Relaxed structures from a DFT study of interstitial H near the interface of ZrO2/SiO2 on Si(001)

They can include metastable forms and reference structures, such as a clean host or a free molecule. Learned potentials proposed many of the starting structures, and made any amorphous part.

A periodic cell (H9O260Si244Zr66, charge +1), relaxed in HSE06:
579
Lattice="10.8885 10.8885 0 -10.8885 10.8885 0 1.0815 -0.3679 38.1182" pbc="T T T"
O -2.566 8.088 0.228
O -8.033 13.598 0.162
O 2.855 13.597 0.158
O -2.562 18.987 0.231
Si -1.431 9.248 0.307
Si -6.858 14.723 0.307
Si 4.031 14.722 0.302
Si -1.422 20.142 0.3
Si 1.6 1.709 0.434
Si 2.002 7.036 0.408
Si -6.783 9.37 0.448
Si 1.598 12.6 0.44
Si 2.008 17.925 0.393
Si -3.686 6.951 0.523
Si 4.103 9.367 0.45
Si -3.679 17.849 0.53
Si -1.709 3.558 0.64
Si -3.381 12.671 0.6
Si 7.509 12.668 0.599
Si -1.709 14.448 0.644
Si 0.244 8.134 1.581
Si -8.056 10.927 1.642
Si 2.83 10.926 1.644
Si 0.25 19.021 1.573
Si 3.028 5.443 1.743
Si -2.412 10.891 1.745
Si 8.482 10.891 1.743
Si -5.216 13.657 1.681
Si 5.673 13.654 1.678
Si 3.028 16.333 1.735
Si -2.576 5.369 1.827
Si -5.253 8.177 1.769
Si 5.636 8.18 1.773
Si -2.573 16.261 1.83
Si 0.107 2.746 1.871
Si 0.106 13.636 1.877
Si -1.102 6.779 3.024
Si -9.356 9.522 3.022
Si 1.53 9.523 3.026
Si -6.616 12.254 3
Si 4.273 12.254 3
Si -1.096 17.67 3.023
Si 1.56 4.142 3.089
Si -6.546 6.785 3.147
Si 4.343 6.787 3.15
Si -3.858 9.556 3.074
Si 7.034 9.559 3.073
Si 1.563 15.033 3.089
Si -1.101 1.282 3.213
Si -3.964 4.093 3.179
Si -1.103 12.168 3.215
Si -3.964 14.984 3.181
Si -7.973 8.179 4.406
Si -2.482 8.153 4.395
Si 2.915 8.18 4.409
Si -5.258 10.906 4.407
Si 5.633 10.907 4.407
Si -7.958 13.616 4.399
Si 2.932 13.617 4.399
Si -2.479 19.043 4.394
Si -2.536 2.697 4.457
Si 0.216 5.476 4.463
Si -10.628 10.826 4.516
Si 0.259 10.827 4.519
Si -2.537 13.586 4.458
Si 0.219 16.366 4.463
Si -5.243 5.455 4.557
Si -5.243 16.345 4.559
Si -1.154 4.082 5.794
Si 4.254 4.071 5.824
Si -3.83 6.825 5.825
Si 1.571 6.835 5.801
Si -6.601 9.534 5.782
Si -1.15 9.487 5.817
Si 4.289 9.535 5.782
Si -3.904 12.242 5.801
Si 6.986 12.243 5.801
Si -9.28 12.25 5.808
Si 1.61 12.251 5.809
Si -1.153 14.971 5.793
Si 4.255 14.96 5.824
Si -3.828 17.715 5.825
Si 1.573 17.725 5.801
Si -1.148 20.378 5.816
Si -2.522 10.878 7.134
Si 8.369 10.88 7.134
Si 0.217 2.721 7.152
Si -2.492 5.441 7.186
Si 2.914 5.465 7.156
Si -5.223 8.184 7.158
Si 0.211 8.15 7.186
Si 5.667 8.185 7.158
Si -7.933 10.899 7.181
Si 2.957 10.899 7.181
Si -5.248 13.61 7.16
Si 0.218 13.61 7.152
Si 5.643 13.61 7.162
Si -2.491 16.331 7.185
Si 2.917 16.355 7.156
Si 0.212 19.041 7.186
Si -1.168 1.358 8.496
Si -3.885 4.077 8.52
Si 1.564 4.109 8.51
Si -6.589 6.806 8.512
Si 4.3 6.804 8.51
Si -9.313 9.525 8.52
Si -3.858 9.541 8.522
Si 1.577 9.523 8.518
Si 7.035 9.541 8.521
Si -1.168 12.245 8.493
Si -6.571 12.262 8.544
Si 4.32 12.261 8.546
Si -3.885 14.965 8.516
Si 1.567 14.999 8.508
Si -1.141 6.801 8.558
Si -1.138 17.691 8.556
Si 0.175 10.865 9.845
Si 2.957 2.78 9.858
Si -5.234 5.445 9.883
Si 0.217 5.439 9.907
Si 5.654 5.442 9.881
Si -7.93 8.18 9.88
Si -2.518 8.174 9.899
Si 2.96 8.176 9.879
Si 8.375 8.174 9.899
Si -5.189 10.909 9.889
Si 5.704 10.907 9.891
Si 11.063 10.867 9.85
Si -2.534 13.592 9.873
Si 8.355 13.595 9.878
Si 2.961 13.672 9.856
Si 0.219 16.329 9.904
Si 1.564 1.38 11.097
Si 1.569 12.265 11.086
Si -1.198 4.088 11.22
Si -3.897 6.816 11.243
Si 1.593 6.818 11.239
Si 6.997 6.811 11.237
Si -6.528 9.536 11.221
Si 4.369 9.525 11.218
Si -1.194 14.971 11.209
Si 1.593 17.709 11.238
Si 4.321 4.102 11.29
Si -1.177 9.537 11.282
Si 9.713 9.538 11.286
Si -3.856 12.244 11.306
Si 7.034 12.246 11.309
Si 4.323 14.994 11.293
Si -7.915 10.978 12.424
Si 2.984 10.976 12.409
Si 0.182 13.543 12.446
Si 0.177 2.659 12.458
Si -2.543 5.469 12.6
Si 2.974 5.513 12.628
Si 0.226 8.175 12.595
Si -2.537 16.349 12.589
Si 2.975 16.409 12.628
Si 0.229 19.063 12.599
Si -5.201 8.184 12.657
Si 5.696 8.171 12.657
Si -2.55 10.85 12.716
Si 8.34 10.851 12.72
Si -5.204 13.618 12.677
Si 5.687 13.622 12.679
Si 1.532 4.05 13.733
Si 1.685 9.607 13.744
Si 1.539 14.931 13.72
Si -9.215 9.61 13.765
Si -1.093 12.214 13.941
Si 4.288 12.203 13.943
Si -1.148 17.704 13.948
Si -1.153 6.829 13.957
Si -6.607 12.213 13.951
Si 9.787 12.221 13.953
Si -3.858 15.005 14.038
Si -6.631 6.932 14.076
Si 4.271 6.906 14.076
Si 7.019 15.016 14.051
Si -3.877 9.486 14.173
Si 7.019 9.475 14.172
Si 2.622 2.529 15.095
Si 0.046 5.191 15.091
Si 2.633 13.412 15.081
Si 0.055 16.066 15.08
Si 0.565 0.195 15.178
Si -2.158 2.978 15.223
Si -7.601 8.795 15.243
Si 3.298 8.773 15.212
Si -5.781 10.415 15.249
Si 5.109 10.401 15.24
Si 0.581 11.081 15.158
Si -2.15 13.855 15.213
Si -5.023 5.78 15.335
Si 5.882 5.751 15.342
Si 8.256 7.842 15.491
Si -2.64 7.861 15.5
O 1.569 1.4 15.628
O 1.576 12.288 15.624
O -1.046 4.097 15.697
O -1.037 14.972 15.689
O -3.813 6.773 15.796
O 7.075 6.765 15.795
H 0.819 5.816 16.186
H 0.839 16.689 16.169
O 3.038 3.345 16.439
O 3.063 14.24 16.415
O 0.324 10.242 16.547
H 5.379 10.824 16.645
O -2.703 13.098 16.555
O 8.191 13.109 16.569
O 0.315 21.15 16.578
O 2.512 8.65 16.68
O -8.373 8.7 16.721
H -5.501 10.84 16.65
O 5.137 16.305 16.748
O 5.195 5.345 16.763
O -1.983 8.125 16.998
O -1.962 18.977 16.984
Si 1.305 9.366 17.51
Si 1.295 20.285 17.554
Si 2.581 3.422 17.984
Si 2.619 14.298 17.963
O -4.406 14.361 18.03
O 6.51 14.482 17.963
O -0.802 16.827 18.043
O 1.078 4.06 18.122
O -0.874 5.969 18.075
Si -2.976 13.602 18.064
Si 7.888 13.642 18.062
O 1.106 14.903 18.121
Si -1.087 7.565 18.237
O 0.367 8.264 18.223
Si -5.543 15.498 18.178
Si 5.338 15.57 18.157
Si -1.067 18.413 18.222
O 0.361 19.162 18.244
O -1.641 3.519 18.548
O -1.633 14.406 18.517
O 2.612 1.946 18.61
O 2.687 12.809 18.562
O 3.841 4.213 18.665
Si -0.378 4.55 18.696
O -8.955 10.309 18.728
O 1.978 10.279 18.662
O 3.856 15.109 18.658
Si -0.35 15.405 18.68
O 7.49 12.443 19.043
O -3.248 12.382 19.063
O -4.944 5.632 19.326
O 5.969 5.541 19.356
Si 2.087 11.656 19.492
Si -8.87 11.691 19.56
O -1.797 7.883 19.695
O -1.822 18.641 19.67
O 0.592 12.174 19.914
O 0.527 1.301 19.984
O 6.701 10.109 19.997
O -4.185 10.153 20.086
O -0.153 4.781 20.274
Si 7.506 11.494 20.336
O -0.152 15.607 20.268
Si -3.267 11.473 20.379
O 9.087 11.223 20.616
O -1.688 11.142 20.671
Si -4.481 5.327 20.84
O 2.972 11.453 20.824
O -7.975 11.521 20.894
Si -4.51 16.056 20.879
Si -0.516 1.101 21.177
O -3.063 4.64 21.161
Si -0.376 11.924 21.159
O -3.055 15.445 21.201
Si -1.665 8.109 21.294
Zr 6.025 8.773 21.253
Si -1.652 18.877 21.266
Zr -4.931 8.903 21.398
O -4.499 6.792 21.529
O -5.616 15.033 21.512
O 5.294 15.203 21.521
O 6.322 6.628 21.59
O 6.938 12.137 21.693
O -3.78 12.153 21.746
O 3.196 16.714 21.743
O -0.544 19.895 21.679
O 3.259 5.788 21.759
O -6.787 8.293 21.831
O -0.518 9.06 21.783
Zr -1.141 4.548 21.897
Zr -1.134 15.365 21.891
O -0.855 2.488 22.015
O 4.168 8.255 22.028
O 7.857 8.505 22.036
O -0.786 13.285 22.01
O -1.547 6.687 22.122
O -3.017 8.683 22.1
O -1.505 17.476 22.131
O 2.835 3.185 22.226
O 1.52 18.634 22.246
Si 3.889 4.387 22.275
O 1.589 7.77 22.27
O 2.95 14.062 22.261
Si 3.88 15.362 22.277
O 0.161 0.34 22.444
O 0.492 11.256 22.385
Si 3.002 18.167 22.425
Si 3.032 7.197 22.491
O 5.598 10.133 22.621
O -5.577 10.39 22.68
Zr 2.861 11.942 22.749
H 6.096 14.247 22.666
Zr -7.746 11.968 22.794
Zr 0.672 20.17 23.213
O 0.43 4.883 23.252
Zr 0.727 9.261 23.284
O 0.413 15.692 23.261
Zr -3.269 6.822 23.392
O -8.309 10.016 23.366
Zr -3.298 17.494 23.372
O 6.136 13.805 23.532
O 2.637 10.033 23.557
Zr -4.315 11.817 23.633
Zr 6.475 11.794 23.625
O -6.028 12.871 23.709
O 1.636 1.847 23.851
O 3.854 4.608 23.93
O -4.377 5.299 23.949
O 1.549 12.858 23.911
O 3.87 15.598 23.925
O -4.414 15.889 23.948
O -2.002 4.883 23.994
O -2.025 15.78 24.018
Zr -0.449 1.549 24.105
O -5.007 7.799 24.078
Zr 4.53 9.144 24.11
Zr -0.457 12.532 24.091
O -2.473 12.954 24.119
O 3.351 18.207 24.099
O 3.356 7.207 24.159
O 5.907 7.565 24.185
O 4.355 12.102 24.156
O 8.457 12.739 24.193
Zr 1.852 3.849 24.265
Zr -6.486 9.328 24.272
Zr 1.901 14.812 24.324
O 0.575 7.862 24.813
O -0.275 10.686 24.824
Zr -0.481 16.935 24.837
O 0.564 18.743 24.773
Zr -0.466 6.029 24.886
O -2.144 7.474 24.925
O 10.69 10.609 24.865
O -2.182 18.325 24.858
O -4.646 10.236 25.005
O 6.104 10.154 25.021
Zr 7.486 14.52 24.95
Zr 5.039 5.912 25.115
Zr 5.045 16.998 25.073
O -7.176 11.214 25.245
Zr -3.371 14.548 25.179
O 0.125 3.129 25.371
O 0.075 14.033 25.431
O 1.396 5.53 25.601
O -4.309 12.632 25.647
O 1.369 16.415 25.592
O 6.522 12.573 25.7
Zr -6.36 13.102 25.85
O 2.721 3.064 26.025
O 3.608 9.015 26.043
O 2.722 13.937 26.028
O 5.62 15.067 25.966
Zr 2.153 7.356 26.148
Zr 4.631 13.301 26.088
O -5.313 14.927 26.093
Zr 2.12 18.267 26.114
O -7.18 8.788 26.171
O 6.714 6.25 26.466
O -4.252 6.397 26.49
O 8.57 9.757 26.593
O 3.724 16.956 26.615
O 3.793 6.157 26.669
O -2.282 9.776 26.668
O -1.12 16.91 26.717
O -1.117 6.012 26.753
Zr 6.748 10.633 26.842
Zr -2.608 7.591 26.936
Zr 8.283 7.589 26.877
Zr -0.384 10.45 26.913
Zr 10.48 10.42 26.911
Zr -4.097 10.673 26.902
O 1.536 11.67 26.939
O 1.47 0.81 27.019
O -2.956 3.724 26.969
O 1.27 20.044 27.021
O 1.214 9.104 27.099
Zr -7.878 10.489 27.085
O 9.926 12.355 27.135
O -2.894 14.654 27.086
O -0.919 12.371 27.193
Zr 0.93 2.746 27.281
Zr 2.947 10.387 27.33
O 4.641 11.572 27.299
Zr 0.943 13.629 27.284
O -6.152 11.782 27.488
O 6.481 8.805 27.72
O -4.401 8.854 27.736
Zr 6.481 15.753 27.902
Zr -4.39 15.803 28.05
O -0.935 18.863 28.138
O 1.915 6.914 28.221
O 5.002 14.17 28.178
O 1.851 17.807 28.188
O -0.544 3.908 28.336
O -1.001 7.903 28.257
O -3.602 12.041 28.322
O 7.248 11.962 28.316
O -0.474 14.835 28.353
O 2.228 3.801 28.47
Zr 8.825 13.376 28.468
O 2.294 14.66 28.457
Zr -1.987 13.399 28.572
O -5.978 14.548 28.614
Zr 3.254 16.447 28.617
Zr 3.341 5.496 28.661
O -2.925 6.128 28.666
O -2.876 17.092 28.696
Zr -0.997 5.829 28.94
Zr -0.947 16.785 28.891
O -5.738 6.291 28.981
O 5.209 6.387 29.028
O -0.285 10.346 29.009
O 10.596 10.369 29.015
O -8.126 9.696 29.051
Zr 0.786 19.449 29.149
Zr 0.734 8.47 29.187
O 2.725 9.649 29.176
Zr 5.647 12.677 29.392
Zr -5.277 12.775 29.366
O 0.902 1.893 29.53
Zr -5.123 8.258 29.548
O 0.901 12.756 29.502
O 7.229 14.329 29.539
Zr 5.817 8.291 29.571
O -3.586 14.349 29.584
O -5.472 10.462 29.818
O 5.41 10.489 29.805
O -7.154 12.392 30.037
O 3.716 12.371 29.995
O 0.146 6.879 30.298
O 0.147 17.856 30.259
Zr 2.354 2.964 30.365
O 9.213 12.768 30.385
Zr 2.334 13.844 30.362
O 2.903 5.11 30.54
O -1.636 12.752 30.452
O 2.902 15.961 30.515
O -3.53 8.172 30.571
O 7.415 8.21 30.58
Zr -7.252 10.357 30.688
Zr 10.863 11.406 30.748
Zr 3.666 10.369 30.782
Zr -0.029 11.363 30.762
O -1.362 4.632 30.95
O -1.354 15.53 30.936
O -6.463 8.448 31.052
O 4.483 8.509 31.117
O 0.779 9.334 31.081
O 0.854 20.27 31.059
O -5.052 13.395 31.426
O 5.812 13.38 31.402
Zr 7.903 14.134 31.545
Zr -2.98 14.14 31.599
O 1.943 0.866 31.773
O 1.055 3.693 31.829
O 1.93 11.724 31.773
O 1.049 14.571 31.829
Si -3.205 8.397 32.138
Si -0.313 15.385 32.15
O 3.504 3.386 32.246
Si -0.316 4.483 32.165
Si 7.717 8.414 32.154
O 3.488 14.25 32.24
O -3.83 4.924 32.267
O -3.816 15.828 32.286
Zr 0.273 18.781 32.349
O -1.75 7.83 32.409
Zr 0.235 7.86 32.381
O 2.418 18.095 32.43
O -1.711 18.753 32.422
O 2.414 7.207 32.451
O -3.439 9.947 32.499
O 7.455 9.963 32.506
O -1.031 10.988 32.465
O 9.86 11.023 32.453
Zr 2.518 16.069 32.645
Zr 2.507 5.176 32.659
Si -6.067 13.482 32.701
Si 4.808 13.464 32.688
O 0.334 5.801 32.819
O -3.089 12.593 32.81
O 7.786 12.606 32.782
O 0.35 16.708 32.777
O -7.688 9.836 32.86
O 3.161 9.824 32.899
O -4.399 7.584 32.965
O 6.526 7.592 32.972
O -6.641 11.997 33.048
O 4.231 11.963 32.996
Si -2.499 11.132 33.118
Si 8.393 11.155 33.108
O 4.749 5.952 33.185
Zr 4.06 7.942 33.199
Zr -6.82 7.955 33.163
Si -8.155 11.364 33.157
Si 2.702 11.354 33.176
O 4.731 16.82 33.158
O -1.098 3.57 33.282
Si -4.513 5.928 33.299
Si 6.394 5.946 33.316
O -1.104 14.486 33.279
O 5.414 14.15 34.03
O -5.464 14.18 34.042
O 0.298 19.608 34.144
O 0.271 8.715 34.157
O 1.924 0.773 34.486
O 1.901 11.673 34.496
O 2.427 5.219 34.613
O 2.424 16.102 34.597
O -3.697 5.822 34.704
O -2.645 10.952 34.736
O 8.252 10.972 34.726
O -3.687 16.721 34.722
Si -0.895 3.424 34.94
Si -0.898 14.321 34.938
O 3.396 7.618 35.036
O 3.41 18.5 35.002
O 0.625 2.862 35.289
O 0.624 13.766 35.29
O -2.091 13.381 35.441
O 3.484 2.514 35.521
O -1.256 4.896 35.488
O -1.643 7.447 35.456
O 3.482 13.393 35.515
O 8.792 13.387 35.455
O -1.251 15.788 35.5
O -1.626 18.342 35.453
Si 1.958 1.924 35.641
Si -0.157 8.128 35.594
Si -5.782 13.666 35.574
Si 5.105 13.656 35.572
Si 2.437 17.341 35.639
Si -0.138 19.023 35.579
Si -2.409 6.038 35.685
Si 2.424 6.452 35.659
O 6.2 12.443 35.715
O -4.686 12.451 35.714
Si 1.949 12.826 35.651
Si -2.396 16.938 35.694
Si -3.076 12.126 35.762
Si 7.814 12.128 35.766
O 0.919 6.975 35.932
O 0.936 17.868 35.92
O -0.093 9.206 36.828
O -5.46 14.669 36.818
O 5.426 14.664 36.81
O -0.081 20.095 36.82
O 1.882 1.222 37.096
O 2.851 5.885 37.115
O 1.874 12.123 37.103
O 2.869 16.777 37.095
O -3.03 5.975 37.18
O -3.02 16.876 37.187
O -2.729 11.675 37.259
O 8.157 11.666 37.26
H -0.158 3.615 37.424
H -5.054 9.575 37.355
H 5.828 9.569 37.354
H -0.157 14.502 37.428
O -6.785 7.873 38.083
O 4.101 7.868 38.092
